First-principles data

Compound  Symmetry  Theory  Result
Be<sub>3</sub>Zn<sub>3</sub>S<sub>4</sub>Te<sub>2</sub>  P3m1  PET-OMat-S (machine-learned potential)  polycrystalline shear modulus in the Voigt-Reuss-Hill approximation 35.90 GPa; VRH-averaged elastic modulus E 90.85 GPa; single-crystal elastic constant C11 114.1 GPa; single-crystal elastic constant C12 42.86 GPa; single-crystal elastic constant C13 31.65 GPa; single-crystal elastic constant C33 141.2 GPa
TiCuGeSi  P4/nmm  DFT-PBEsol  mean atomic volume 14.0 Å³ per atom